Computed values

When In substituting for Ge in GeSi11 (R3) (1 in 4) is calculated with PET-OMat-S (machine-learned potential), the ΔE_sub is 1.12 eV.
When Ge replacing Ga (Ge_Ga) in V₂GaC MAX phase (on 1 of 8 sublattice sites) is calculated with HSE06 hybrid DFT, the ΔE_sub is 0.10 eV.
When Pd replacing Au (Pd_Au) (site 1 of 2) in AuIn₂ (P31m, #157) (on 1 of 9 sublattice sites) is calculated with r2SCAN meta-GGA, the ΔE_sub is -0.62 eV.
When Ge replacing As (Ge_As) (next to 2 As and 8 V) in V₅As₃ (C2/c, #15) (on 1 of 12 sublattice sites) is calculated with SevenNet-0 (machine-learned potential), the ΔE_sub is -0.38 eV.
When Ge replacing Sb (Ge_Sb) in Al₃PAsSb (P3m1, #156) (1 in every 4, with +2.4% equibiaxial strain parallel to (0001) in the ordered crystal's frame) is calculated with PBEsol+D3(BJ) (remark: doubtful: it includes the strain energy of another functional's geometry), the ΔE_sub is 0.81 eV.
When Mn replacing Si (Mn_Si) in hexagonal chromium disilicide (on 1 of 18 sublattice sites) is calculated with r2SCAN meta-GGA, the ΔE_sub is 0.86 eV.
We ran HSE06 hybrid DFT on Ge substituting for Si in CaRh2Si2 (I4/mmm) (1 in 10) and found that its ΔE_sub is 0.42 eV.
When Li replacing Mg (Li_Mg) in MgLa₂Pd₃As₄ (P-4m2, #115) (on 1 of 4 sublattice sites) is calculated with DFT (PBEsol), the ΔE_sub is -0.36 eV.
We ran HSE06 hybrid DFT on Be substituting for Pt in PtS (P42/mmc) (1 in 16) (remark: doubtful: it includes the strain energy of another functional's geometry) and found that its ΔE_sub is 0.23 eV.
We ran r2SCAN meta-GGA on Cd substituting for In in InAl5P3Sb3 (P3m1) (1 in 4) and found that its ΔE_sub is 0.03 eV.
We ran HSE06 hybrid DFT on Ni substituting for Pd (next to 4 Pd and 8 V) in V2Pd3 (I4/mmm) (1 in 15) (remark: doubtful: it includes the strain energy of another functional's geometry) and found that its ΔE_sub is 0.39 eV.
We ran N12 on Pb replacing Sr (Pb_Sr) (12-fold site) in Ruddlesden–Popper Sr₃Ti₂O₇ (I4/mmm, #139) (on 1 of 12 sublattice sites) (remark: doubtful: it includes the strain energy of another functional's geometry) and found that its ΔE_sub is 4.12 eV.
When Bi substituting for Sb in La3Au3Sb4 (I-43d) (1 in 16) is calculated with optB88-vdW (remark: doubtful: it includes the strain energy of another functional's geometry), the ΔE_sub is 0.33 eV.
When Ga replacing Ge (Ga_Ge) (site 2 of 3) in Y₂Pt₃NiGe₄ (C222, #21) (on 1 of 12 sublattice sites) is calculated with HSE06 hybrid DFT, the ΔE_sub is -0.55 eV.
When Y replacing Yb (Y_Yb) in C14 YbOs₂ (on 1 of 12 sublattice sites) is calculated with optB86b-vdW (remark: doubtful: it includes the strain energy of another functional's geometry), the ΔE_sub is -0.71 eV.
When Mo replacing Si (Mo_Si) in stannite Cu₂ZnSiTe₄ (on 1 of 5 sublattice sites) is calculated with r2SCAN meta-GGA, the ΔE_sub is 1.05 eV.
When Au replacing Ge (Au_Ge) in ordered AgGe₀.₅Si₀.₅Te₂ (Fmm2, #42) (on 1 of 4 sublattice sites) is calculated with MS1 (remark: doubtful: it includes the strain energy of another functional's geometry), the ΔE_sub is -0.24 eV.
We ran r2SCAN meta-GGA on Be replacing Bi (Be_Bi) in bismuth oxytelluride (I4/mmm, #139) (on 1 of 10 sublattice sites) and found that its ΔE_sub is -0.99 eV.
When Mn replacing Cu (Mn_Cu) in AuCuZn₂ (Pmmn, #59) (on 1 of 8 sublattice sites) is calculated with vdW-DF-C09 (remark: doubtful: it includes the strain energy of another functional's geometry), the ΔE_sub is 0.58 eV.
We ran DFT (PBEsol) on Ga substituting for In in TiAl3-type Pd3In (I4/mmm) (1 in 8) and found that its ΔE_sub is 0.00 eV.
When B replacing N (B_N) in AgNCO (R-3, #148) (on 1 of 12 sublattice sites) is calculated with PET-OMat-S (machine-learned potential), the ΔE_sub is 0.00 eV.
We ran r2SCAN+SOC on Ga substituting for Si (site 1 of 2) in Ta2MoSi2C5 (P3m1) (1 in 8) (remark: doubtful: it includes the strain energy of another functional's geometry) and found that its ΔE_sub is 0.49 eV.
We ran HSE06 hybrid DFT on Ag substituting for Pd in Sc3Pd2Al3Si (P31m) (1 in 12) (remark: doubtful: it includes the strain energy of another functional's geometry) and found that its ΔE_sub is 1.95 eV.
When As replacing N (As_N) in ordered Ti₂Sn₀.₅Si₀.₅N (P-6m2, #187) (on 1 of 8 sublattice sites) is calculated with PET-OMat-S (machine-learned potential), the ΔE_sub is 4.14 eV.
When Mn replacing vanadium (Mn_V) in vanadium(IV) oxyfluoride (Pnn2, #34) (on 1 of 8 sublattice sites) is calculated with OFR2 (remark: doubtful: it includes the strain energy of another functional's geometry), the ΔE_sub is 2.70 eV.
When Hg replacing As (Hg_As) (site 1 of 2) in α-diarsenic triselenide (on 1 of 16 sublattice sites) is calculated with HSE06+D3(BJ) (remark: doubtful: it includes the strain energy of another functional's geometry), the ΔE_sub is 1.29 eV.
We ran SOGGA11 on Mn replacing Mo (Mn_Mo) (site 2 of 2) in beta-magnesium molybdate (on 1 of 4 sublattice sites) and found that its ΔE_sub is 3.70 eV.
When Br substituting for Te in Pt3Bi4Te2 (P31m) (1 in 6) is calculated with r2SCAN meta-GGA, the ΔE_sub is 0.10 eV.
We ran r2SCAN+SOC on Bi replacing Si (Bi_Si) (next to 2 Co and 2 Ni) in Co₃NiSi₈ (P4/mmm, #123) (on 1 of 32 sublattice sites) (remark: doubtful: it includes the strain energy of another functional's geometry) and found that its ΔE_sub is 3.62 eV.
We ran rev-vdW-DF2 on B replacing C (B_C) (site 1 of 2) in GeSiC (Cm, #8) (on 1 of 12 sublattice sites) (remark: doubtful: it includes the strain energy of another functional's geometry) and found that its ΔE_sub is -1.33 eV.
We ran PET-OMat-S (machine-learned potential) on V substituting for W (site 2 of 2) in Ta2W3C5 (Cm) (1 in 9) and found that its ΔE_sub is 0.15 eV.
We ran DFT (PBEsol) on Br substituting for Se in Zn7S4Se3 (R3) (1 in 6) and found that its ΔE_sub is 1.58 eV.